Crystal & Symmetry & Case & Functional & Remark & Ionisation energy [eV] \\
\hline
AuCuCs$_2$Br$_6$ & No. 139 & (100) face, 11.3 Å thick film & HISS+SOC & - & 6.89 \\
VRhSb & F-43m & (110) surface, 4.2 Å film & PBEsol & - & 4.53 \\
AlCsSe$_2$ & No. 15 & (001) face, 22.2 Å thick film & HSE06 & - & 5.74 \\
ZnSeF & C2 & (100) surface, 17.0 Å film & HSE06 & - & 6.28 \\
InSbSe3 & Cmc21 & sheet, 1 layer & HSE06+D3 & - & 5.49 \\
HfCdF$_6$ & - & (001) film, roughly 8 angstroms thick & r2SCAN & - & 10.37 \\
BaLaFeO4 & I4mm & (100) surface, 7.5 Å film & r2SCAN & - & 3.19 \\
Sr2CdSb2 & Cmc21 & (100) surface, 9.5 Å film & r2SCAN & - & 3.94 \\
CuLaSrTe$_3$ & No. 11 & (010) face, 6.6 Å thick film & HSE06 & - & 4.81 \\
K$_2$HOBr & No. 11 & (100) face, 6.3 Å thick film & HISS+SOC & - & 6.10 \\
SnGe & Pmma & (001) surface, 12.3 Å film, hydrogen-capped & r2SCAN & - & 4.69 \\
RbY2TlS4 & P-6m2 & (11-20) surface, 8.0 Å film & HISS & - & 5.20 \\
BeRbCl$_3$ & No. 36 & (010) face, 6.9 Å thick film & WC & - & 6.63 \\
SnInS2Br & P21/m & sheet, 1 layer & LDA & - & 6.36 \\
Ca2NbN3 & C2/c & (100) surface, 9.2 Å film & r2SCAN & - & 4.62 \\
AgBSe$_2$ & - & sheet & mBEEF & - & 5.95 \\
double perovskite WCaBa$_2$O$_6$ & No. 225 & (110) face, 8.9 Å thick film & HISS+SOC & - & 6.78 \\
Ti$_2$Ga$_2$O$_7$ & No. 14 & (010) face, 14.7 Å thick film & HSEsol & - & 8.45 \\
SrGeSe$_3$ & No. 12 & (001) face, 18.8 Å thick film & r2SCAN & - & 5.14 \\
InCsBr$_3$ & No. 225 & (110) face, 12.1 Å thick film & r2SCAN & - & 5.35 \\
KScSeTe & R3m & (11-20) surface, 4.1 Å film & PBEsol & - & 5.08 \\
InTlSe & - & (100) film, thickness ≈ 11 Å, indices referred to the ordered cell, Ag substituted for the outermost Tl & PBEsol & - & 4.18 \\
CaBi2O4 & C2/m & (001) surface, 18.3 Å film & HSE06 & - & 6.27 \\
4H-PbI2 & P63mc & sheet, 2 layers & r2SCAN+rVV10 & - & 6.60 \\
Y$_2$Cu$_2$GeSn & No. 156 & (11$\bar{2}$0) face, 4.4 Å thick film & LDA & - & 3.43 \\
MnOF$_2$ & No. 14 & (010) face, 4.9 Å thick film & PBEsol & - & 5.98 \\
VTiO$_4$ & No. 51 & (100) face, 7.6 Å thick film & HISS & - & 6.99 \\
CrMgF$_6$ & No. 149 & (11$\bar{2}$0) face, 4.8 Å thick film & HSE06 & doubtful: this k-mesh is coarse for a metal & 10.40 \\
SnMnCs$_2$Te$_4$ & No. 70 & (001) face, 19.0 Å thick film & r2SCAN & - & 4.38 \\
Ga$_6$SbAs$_5$ & No. 157 & (10$\bar{1}$0) face, 18.2 Å thick film & HSE06@PBE & - & 5.07 \\
TaNiO$_4$ & No. 109 & (110) face, 4.6 Å thick film & HSE06 & - & 8.85 \\
SnAg$_2$STe$_2$ & No. 36 & (100) face, 19.9 Å thick film & HSE06 & - & 5.41 \\